Calculated properties

1. wurtzite aluminum nitride, carbon interstitial defect, M_tot = 1 μ_B at q = +1, M_tot = 2 μ_B at q = 0: HSE06 (remark: the spin is unsure) ΔQ (+1/0) 1.53 amu^½ Å, maximum atomic displacement between charge states +1 and 0 0.26 Å
2. hydrogenated amorphous carbon with 36 atomic percent hydrogen (simulated as C₉₆H₅₄), one NO molecule, in the limiting constriction of one cell, whose centre lies 1.56 Å from the nearest atom of the undistorted network, shortest contact 1.91 Å for N···H: transition-state theory on r2SCAN+rVV10 (remark: not checked against measurements; the glass is a bond-switching model; the search can miss sites where the gas takes an electron or reacts; may hold only below about 10^5 Pa; the gas reacts beyond the saddle; uncertain by an order of magnitude or more; a real film may be far more permeable) base-10 logarithm of the gas permeability of that cell in mol/(m·s·Pa) at 25 °C in the dilute limit -36.9
3. the reaction star-C4* → CCC* + C* on Al-terminated θ-CuAl2(001), star-C4: three bare carbon atoms around a fourth: rev-vdW-DF2 (remark: not checked against measurements; the surface itself rearranges) reaction energy with each species adsorbed separately -0.96 eV
4. amorphous InGaZnO4 of low density (5.53 g/cm³), O atom (bonded to 1 In, 1 Ga and 1 Zn; 3.62 Å from the defect) at interstitial H (charge -1; as a hydroxyl; nearest metals In at 2.5 Å, Ga at 2.6 Å, In at 2.8 Å, In at 2.8 Å and Zn at 2.9 Å): r²SCAN (remark: such values missed their lab check; a learned potential made the glass; it may ionize in a larger cell; metals trap two of the electrons, and in HSE06 such forms are almost never as stable as charge +1) ¹⁷O QCC (C_Q) 4.31 MHz, asymmetry ηQ of the quadrupole coupling tensor 0.24
5. AlCu₃ [Pmmn, No. 59], copper vacancy, in the setting with a < b: r²SCAN (remark: not checked against measurements) saddle-point volume minus initial-state volume for a jump along c 2.6 Å^3, harmonic TST attempt frequency (Vineyard) for hops along c 5.1 THz, unstable-mode frequency (magnitude) at the saddle point for diffusion along [001] 2.6 THz
6. the aqueous cleavage of the Hf-N bond of Hf(OH)3-NHHf(OH)3 (a cluster model of the oxidised surface of a nitride of Hf) by water, 3 further explicit waters, in pure water, hydrolysis: ωB97M-V/SMD//B3LYP-D4 (remark: this method missed its lab check; the metal has fewer neighbors than in many solids, so may react far more easily than its film; the metal may hold too few waters; ωB97M-V's barriers on metals are below measured ones; forms with a further bridge, which can be much lower, were left out) in vacuo electronic energy contribution to the free energy of activation at 25 °C 40.9 kJ mol⁻¹, continuum solvation contribution to the Gibbs energy of activation at 25 °C 22.3 kJ mol⁻¹, zero-point correction to the Gibbs free energy barrier at 25 °C -9.8 kJ mol⁻¹, thermal enthalpy term ΔH‡_therm of the Gibbs energy of activation at 25 °C 1.9 kJ mol⁻¹, ΔG‡ − ΔH‡ at 25 °C (entropic term, −TΔS‡) -5.1 kJ mol⁻¹
7. B4 zinc oxide, lithium on the zinc site, charge -1, atom: Zn with 4 O at 1.93 to 2.01 Å, 3.2 Å from the defect: r2SCAN ΔSCF (remark: such values missed their lab check, which had only other elements) EB(Zn 2p) − EB(Zn 2p, perfect crystal) -0.51 eV, initial-state contribution to the Zn 2p core-level shift relative to the perfect crystal -0.51 eV, core-hole screening component of the zinc 2p XPS chemical shift vs. the defect-free crystal 0.00 eV
8. Ba7Al4Ge9 [Fmm2], r2SCAN structure, axes c < a < b: HSE06 + Boltzmann transport with a constant mean free path (remark: the same calculation in r2SCAN missed its lab check; so anisotropic that a polycrystal's value can lie far from the mean) apparent carrier concentration from the magnitude of the mean Hall coefficient at 295 K 0.878 ×10²² cm⁻³, carrier Hall mobility normalised to a mean free path of 1 nm at 295 K 1.13 cm² V⁻¹ s⁻¹
9. the aqueous cleavage of the Al-O bond of [Al(OH)3-OSi(OH)3]⁻ (a cluster model of a silicate of Al) by HF, 3 further explicit waters, etchant at 1 mol/L, a path on which the metal first binds the new group: ωB97M-V/C-PCM//B3LYP-D4 (remark: this method missed its lab check; the change with temperature is unreliable; the metal has fewer neighbors than in many solids, so may react far more easily than its film; the metal may hold too few waters; ωB97M-V's barriers on metals are below measured ones; forms with a further bridge, which can be much lower, were left out) base-10 logarithm of the per-bond Eyring rate in s⁻¹ at 80 °C and an etchant concentration of 1 mol L⁻¹ 2.7
10. Cl at the coincidence interface of Ir(111) with N-terminated wurtzite AlN(000-1), most stable interstitial site, one solute atom per 0.77 nm², matched at 4:3 surface cells, rotated by 30°, AlN strained by 1% and 1%: r²SCAN (remark: not checked against measurements; an idealized interface, with no sites tried inside the AlN) E_seg relative to a substitutional site in bulk Ir (negative if bound) -2.88 eV
11. amorphous SiO2 with 1.4 free OH per nm², etch step (*O)2SiF2 + Cl2(g) → (*O)SiClF2 + *OCl (Cl2 breaking the Si-O back bond; once the site has reacted with 1 HF), at the Si that starts bonded to F at 1.58, F at 1.58, O at 1.59 and O at 1.60 Å, whose 1.59 Å bond breaks, 1.45 nm² cell: r2SCAN+rVV10 (remark: one patch of a glass that a learned potential made; one site of one small amorphous model; the surface is metastable, as it has a lower form) change Δp in the outward component of the cell's electric dipole moment from the starting surface to the final state with products adsorbed -0.01 e Å
12. Si2N2O [Cmc21], vacancy of N, charge -2, spin 1/2, about C1 symmetry, nucleus: N with 3 Si at 1.70 to 1.80 Å, 3.88 Å from the atom with the most spin: r2SCAN on HSE06 geometries CQ(¹⁴N) -2.10 MHz, local spin population from Voronoi analysis 0.047 electrons
13. the reaction SiHCl3* → SiCl3* + H* on Mo(111): rev-vdW-DF2 (remark: not checked against measurements) reaction energy with each species adsorbed separately -2.46 eV
14. uncovered (0001) face of ruthenium, C atom (bonded to 2 N, and to 3 Ru of the surface) of intact adsorbed 1,3-dimethylimidazol-2-ylidene, adsorbed at an areal density of 0.99/nm²: RPBE ΔSCF on r2SCAN+rVV10 geometries (remark: not checked against measurements) core-level C 1s binding-energy shift (relative to C bonded to 2 N in gaseous IMe, after adding the adsorbate-free surface's work function) 0.17 eV
15. Al₃YN₄ [Cm, No. 8], molybdenum on the yttrium site, alloy with ordered site occupancies: r2SCAN with HSE06 band edges (remark: less sure for a partly filled d or f shell; an unsure finite-size correction; the host's gap may be too narrow) ε(+3/+2) − Ev 1.17 eV, Ec − ε(+3/+2) 2.54 eV
16. hydroxylated MgO(111), with 13.1 bridging OH per nm², band of the rock of CH3 bonded to Si (the 2nd highest in wavenumber of 3 such; 2 modes per cell) at the reacting site after the step O-H* + SiMe3(NMe2) → O-SiMe3* + HNMe2, simulation cell of 0.9 nm²: r2SCAN+rVV10 (remark: such values missed their lab check in r2SCAN+rVV10; the product may have lower forms) mean harmonic wavenumber weighted by IR intensity 763 cm-1, harmonic vibrational frequency upon H-to-D isotopic substitution 616 cm-1